Calculated properties

With r2SCAN, we obtain for LaCa<sub>2</sub>NaO<sub>4</sub> (space group P2/m) a mean Na Bader volume of 8.4 Å^3, a mean Ca Bader volume of 11.9 Å^3, a mean La Bader volume of 18.7 Å^3 and a mean O Bader volume of 16.7 Å^3. Calculations on Sr3Ag2In4 (space group C2/m) with r2SCAN yield a real permittivity ε′ at 633 nm of -10 and an imaginary part of the dielectric function at 633 nm of 20. Calculations on AlGaPtRu (space group F-43m) with r2SCAN yield a N(E<sub>F</sub>) of 0.32 per eV per atom. Calculations on the 99Ru Mössbauer parameters of RuNb<sub>2</sub>B<sub>2</sub> (space group Immm) with r2SCAN yield an isomer shift (IS) at the Ru site relative to Ru metal of -0.02 mm/s, an eQV_zz(Ru) of 0.86 mm/s, an electric field gradient V<sub>zz</sub> at Ru of 11.1 ×10²¹ V/m² and a ruthenium electric field gradient (EFG) asymmetry parameter of 0.09. With r²SCAN shifted to the HSE06 gap with spin–orbit coupling, we obtain for BiAc<sub>3</sub>K<sub>4</sub>O<sub>8</sub> (space group R-3m) a n<sub>∞</sub> of 1.98, a clamped-ion dielectric permittivity ε(∞) of 3.90, a real part of the complex refractive index at 589 nm of 2.05, an optical anisotropy Δn in the long-wavelength limit of 0.126, a Δn(589 nm) of 0.147 and an Abbe number of 18. With r2SCAN, we obtain for Zn<sub>5</sub>CuY<sub>2</sub> (space group Cmcm) an interband imaginary permittivity ε″ at 3 eV of 8.3 and an interband imaginary permittivity ε″ at 5 eV of 7.1. With r2SCAN, we obtain for Y<sub>5</sub>Ge<sub>2</sub>O<sub>12</sub> (space group C2/m) a formation energy per atom of -3.15 eV/atom. Calculations on FeCm<sub>2</sub>SbO<sub>7</sub> (space group Imma) with r²SCAN+U yield a 3d orbital population per Fe atom (occupied states) of 5.6, a Fe 3d-band center vs. VBM (occupied states) of -6.15 eV, an occupation number n_6d per Cm atom of 1.1, a centre of the filled Cm 6d band with respect to the valence band maximum of -3.82 eV, an occupation number n_5f per Cm atom of 7.1 and a centre of the filled Cm 5f band with respect to the valence band maximum of -1.37 eV. With r2SCAN, we obtain for AlGa<sub>3</sub>Pt<sub>2</sub>Sc<sub>2</sub> (space group Cm) a reflectance at 450 nm of 49 %, a reflectance at 550 nm of 52 %, a reflectance at 633 nm of 56 % and a reflectance at 650 nm of 56 %. Calculations on Nb<sub>2</sub>FeMg<sub>2</sub>O<sub>8</sub> (space group C2/c) with r²SCAN+U shifted to the HSE06 gap yield a computed E<sub>onset</sub> − E<sub>g</sub> of 0.27 eV, a photon energy hν at the 10 per micron onset of direct absorption of 4.14 eV, an absorption coefficient at 589 nm from direct transitions of 0.00 per μm and a limiting efficiency of a 0.5-micrometre-thick solar cell based on the direct absorption spectrum of 4.9 %. With r2SCAN, we obtain for KBr<sub>2</sub>F<sub>11</sub> (space group I4/mcm) a computed band gap of 3.54 eV. Calculations on BaAuZnGe2 (space group I-4m2) with r2SCAN yield a formation energy per atom of -0.49 eV/atom.